MEAM (force field) run on monoclinic MnFe3 [C2/m] (remark: doubtful) finished: incompressibility = 163 GPa
r2SCANh run on rhombohedral LuSc3Ga2Al2O12 [R3] finished: calculated electronic band gap = 5.90 eV
PBE+D3(BJ) run on trigonal TiSn2S2Se4 [P3m1], +2% strain along the [11-20] axis, no transverse cell relaxation finished: E_strained − E_unstrained = 2.898 meV/atom, uniaxial stress σ (positive in tension) = 2.023 GPa
PBEsol run on monoclinic Cd3Hg3S4Se2 [Cm], +1.6% strain along the [100] axis, no transverse cell relaxation finished: E_strained − E_unstrained = 1.603 meV/atom, uniaxial stress σ (positive in tension) = 1.254 GPa